Calculated properties

compound & space group & system & method & remark & result \\
\hline
ScZn$_{2}$ & P6/mmm & under biaxial strain of -3% in the (0001) plane & PET-OMat-S (machine-learned potential) & - & softest optical mode frequency at q = 0 (negative if unstable) 110.7 cm⁻¹ \\
Ba$_{2}$SeS$_{2}$ & C2/m & - & rVV10 & doubtful: it includes the strain energy of another functional's geometry & E$_{form}$ -1.76 eV per atom \\
V$_{2}$N & Pnnm & - & GGA-PBEsol & - & density of states within about 0.2 eV of the Fermi energy 0.610 states/eV per atom; VRH shear modulus G 163.9 GPa; modulus of elasticity (Hill average) 411.3 GPa; Poisson's ratio ν$_{H}$ in the Hill approximation 0.255; longitudinal sound speed in the polycrystalline material 8.876 km s⁻¹; S-wave velocity of the polycrystalline material 5.090 km s⁻¹ \\
InGaB$_{2}$N$_{4}$ & I$\bar{4}$2m & under biaxial strain of +0.8% in the (110) plane & HSE & - & calculated minimum vertical band gap 3.142 eV \\
BaPd$_{3}$Au$_{2}$ & P6/mmm & - & r²SCAN & - & ρλ along the c-axis 15.17 10⁻¹⁶ Ω m² \\
α-Ti & P6$_{3}$/mmc & +3.6% [0001]/[11$\bar{2}$0] shear strain & HSE03 & - & density of states within about 0.2 eV of the Fermi energy 0.685 states/eV per atom; mean Fermi velocity ⟨v$_{F}$⟩ 3.703 10⁵ m/s; strain energy per atom 4.669 meV/atom; stress in shear 2.316 GPa \\
Ba$_{2}$HfS$_{2}$Te$_{2}$ & I4/mmm & - & GGA-PBEsol & - & bulk modulus B$_{0}$ 51 GPa \\
LiAgZnBr4 & I-4 & - & GGA-PBEsol & doubtful & hole effective mass (harmonic mean over directions) 0.942 m_e \\
Sr$_{2}$Pb$_{4}$Te$_{5}$S & C2/m & constrained to the Sr$_{2}$Sn$_{4}$Te$_{5}$S lattice & r²SCAN & - & softest optical mode frequency at q = 0 (negative if unstable) 28.26 cm⁻¹ \\
Sc$_{3}$Co$_{2}$Ga & P4/mmm & - & PET-OMat-S (machine-learned potential) & - & elastic constant C$_{44}$ 56.97 GPa; Poisson's ratio ν$_{H}$ in the Hill approximation 0.288; longitudinal sound speed in the polycrystalline material 5.494 km s⁻¹; S-wave velocity of the polycrystalline material 2.996 km s⁻¹; Debye temperature from elastic wave velocities 390.4 K \\
CuNiZn$_{2}$ & P4/mmm & - & r²SCAN & - & atomic volume 12.0 Å³ per atom \\
NaCuSe & P6$_{3}$/mmc & - & HSE12 & - & calculated minimum vertical band gap 1.498 eV \\
ordered Cd$_{0.5}$Mg$_{0.5}$S & Pmn2$_{1}$ & - & GGA-PBEsol & without LO-TO splitting & highest optical phonon frequency at Γ 347 cm⁻¹ \\
SrMgAu$_{2}$Al$_{2}$ & P$\bar{3}$m1 & - & r²SCAN+SOC & - & atomic volume 21.5 Å³ per atom \\
Sc$_{4}$NO$_{3}$ & Pm$\bar{3}$m & - & r²SCAN & - & lattice parameter a 4.454 Å; density 4.545 g/cm^3; mean nearest-neighbour distance 2.227 Å \\
LuSc$_{2}$InN & P4/mmm & - & GGA-PBEsol & - & E$_{form}$ -1.17 eV per atom \\
LuSc2F9 & R-3 & - & r²SCAN & - & total (electronic + ionic) dielectric constant 22.0 \\
MgPbSe$_{2}$ & P$\bar{3}$m1 & - & GGA-PBEsol & doubtful & total (electronic + ionic) dielectric constant 39.1 \\
Fe$_{9}$Ge & C2/m & - & HSE & - & density of states within about 0.2 eV of the Fermi energy 0.388 states/eV per atom; spin polarisation of the electronic states near the Fermi level -38.40 %; largest atomic spin magnetic moment 3.075 μB \\
NbTiMo$_{4}$ & P3m1 & - & r²SCAN+SOC & - & atomic volume 15.9 Å³ per atom \\
Mg2Zn3SeTe4 & R3m & - & GGA-PBEsol & - & E$_{form}$ -0.63 eV per atom \\
tetragonal Ga₃RuBa & No. 107 & - & LAK & - & density of states within about 0.2 eV of the Fermi energy 0.351 states/eV per atom \\
Ga$_{2}$AlP$_{2}$Sb & P3m1 & P = 3 GPa & r²SCAN & - & atomic volume 22.1 Å³ per atom \\
HfPd2Si & P63/mmc & on the lattice of HfPd2Al & GAM & - & density of states within about 0.2 eV of the Fermi energy 0.631 states/eV per atom \\
InZrF5 & Imm2 & - & r²SCAN & - & softest optical mode frequency at q = 0 (negative if unstable) 12.14 cm⁻¹; mean clamped-ion dielectric constant 2.445; n$_{∞}$ (orientational average) 1.563 \\
La$_{2}$AsSe & P4/mmm & - & DFT-LDA & without LO-TO splitting & highest optical phonon frequency at Γ 183 cm⁻¹ \\
Ti$_{3}$Rh & Pm$\bar{3}$m & - & rSCAN & - & E$_{form}$ -0.29 eV per atom \\
GaNbO$_{4}$ & Pnc2 & - & DFT-LDA & doubtful & hole effective mass (harmonic mean over directions) 2.148 m_e \\
In$_{2}$Bi$_{2}$Se$_{5}$ & P$\bar{3}$m1 & - & rVV10 & - & elastic constant C$_{44}$ 19.46 GPa; Poisson's ratio ν$_{H}$ in the Hill approximation 0.314 \\
AgIn$_{4}$AlSe$_{8}$ & P$\bar{4}$2m & - & optB88-vdW & - & E$_{form}$ -0.57 eV per atom \\
CaFeRuGe2 & I-4m2 & - & PBEsol+SOC & - & magnetic moment 0.43 Bohr magnetons per atom \\
TiNi$_{6}$Cd & P4/mmm & - & GGA-PBEsol & - & bulk modulus B$_{0}$ 193 GPa \\